Simulation summary

hybrid DFT (HSE06) predicts that the O–Nb complex (O_i–Nb_Hf) in monoclinic hafnia (charge 0, spin 1/2, about C1 symmetry, nucleus: O with 1 O at 2.03 Å and 3 Hf at 2.08 to 2.20 Å, 2.03 Å from the atom with the most spin) (remark: this charge is never the stable one) has a N_p↑ − N_p↓ in the atom's PAW sphere of 0.339 electrons.